Computed values

r²SCAN predicts that KAlO2 (Fd-3m) has a formation energy per atom of -2.73 eV atom⁻¹. When KAlO2 (Pbca) is measured, the formation enthalpy is -1141 kJ/mol (298 K).

r²SCAN predicts that Hf₃Co₄Si₄ (Immm, no. 71) has a formation energy per atom of -0.74 eV atom⁻¹.

r²SCAN predicts that Bi₄Au₃O₁₂ (Im3̄, no. 204) has a formation energy per atom of -0.76 eV atom⁻¹.

r²SCAN gives HfCo₂B₂ (I4/mmm, no. 139) a formation energy per atom of -0.63 eV atom⁻¹.

r²SCAN gives lanthanum monogermanide (LaGe) (Pnma, no. 62) a formation energy per atom of -0.93 eV atom⁻¹.

r2SCAN+rVV10 predicts that silicon monoselenide (SiSe) (Fm3̄m, no. 225) has a formation energy per atom of 0.12 eV atom⁻¹.

r²SCAN predicts that ScMn₂B₂ (I4/mmm, no. 139) has a formation energy per atom of -0.49 eV atom⁻¹.

r2SCAN+rVV10 predicts that MgBeSe₂ (I4̄2d, no. 122) has a formation energy per atom of -1.16 eV atom⁻¹.

r2SCAN+U gives MgCoF₆ (R3̄m, no. 166) (NSP calculation) a formation energy per atom of -2.19 eV atom⁻¹.

r²SCAN gives K3BAs2 (C2/c) a formation energy per atom of -0.51 eV atom⁻¹.

r²SCAN gives Sm₂Ir₂Al (Immm, no. 71) a formation energy per atom of -0.93 eV atom⁻¹.

r²SCAN gives CdAl₂O(BO₃)₂ (R32, no. 155) a formation energy per atom of -2.68 eV atom⁻¹.

r2SCAN+rVV10 gives ordered InSb₀.₅As₀.₅ (P4̄m2, no. 115) a formation energy per atom of -0.26 eV atom⁻¹.

r²SCAN predicts that V4O9 (Pnma) has a formation energy per atom of -2.55 eV atom⁻¹.

r²SCAN predicts that HfMoP (P6̄2m, no. 189) has a formation energy per atom of -1.03 eV atom⁻¹.

r²SCAN predicts that SrLaAu₃ (Cmcm, no. 63) has a formation energy per atom of -0.85 eV atom⁻¹.

r²SCAN gives Y₁₂Co₆Te (Im3̄, no. 204) a formation energy per atom of -0.21 eV atom⁻¹.

r2SCAN+rVV10 gives K₂NaSb (Cmcm, no. 63) a formation energy per atom of -0.52 eV atom⁻¹.

r2SCAN+U predicts that MnP₄O₁₁ (P2₁/c, no. 14) has a formation energy per atom of -2.35 eV atom⁻¹.

r²SCAN predicts that LiCu2 (Immm) has a formation energy per atom of 0.00 eV atom⁻¹.

r²SCAN gives Sc₃In₂Te₆ (C2/m, no. 12) a formation energy per atom of -1.07 eV atom⁻¹.

r2SCAN+rVV10 gives IrSbS (Pca21) a formation energy per atom of -0.60 eV atom⁻¹.

revTPSS gives MnRh₃ (Pm3̄m, no. 221) a formation energy per atom of -0.14 eV atom⁻¹.

r²SCAN predicts that Ag2BeSiS4 (Pc) has a formation energy per atom of -0.66 eV atom⁻¹.

r²SCAN gives KLiCdO2 (C2/m) a formation energy per atom of -1.50 eV atom⁻¹.

r2SCAN+U predicts that BaNi₂F₆ (P3̄1m, no. 162) has a formation energy per atom of -2.93 eV atom⁻¹.

HSE06 predicts that Sr₂OTe (P4/nmm, no. 129) has a formation energy per atom of -2.12 eV atom⁻¹.

r²SCAN predicts that Ti3CS (Cmcm) has a formation energy per atom of -1.17 eV atom⁻¹.

r2SCAN+rVV10 gives KSc₂F₇ (Cmmm, no. 65) a formation energy per atom of -4.10 eV atom⁻¹.

r²SCAN predicts that BaAu₂Cd₅ (Immm, no. 71) has a formation energy per atom of -0.38 eV atom⁻¹.

r2SCAN+rVV10 gives Tl₂SnAs₂Se₆ (P3̄, no. 147) a formation energy per atom of -0.34 eV atom⁻¹.

r²SCAN gives Sr₃AlSb₃ (Cmce, no. 64) a formation energy per atom of -1.08 eV atom⁻¹.